First-principles data

| Formula | Space group | System | Functional | Result |
|---|---|---|---|---|
| (101)-oriented FeVAs2 surface | P21/m | - | DFT-r2SCAN | vacuum work function 4.84 eV |
| Be7Cd8SnSi16As32 | I-4 | (101) surface | DFT-r2SCAN | E_surf 0.62 J m⁻² |